{"formula": "SrFe₂O₄", "sg": "F4̄3m", "xc": "r2SCAN+U", "density [g/cm³]": 2.98, "energy above competing phases [meV/atom]": 448}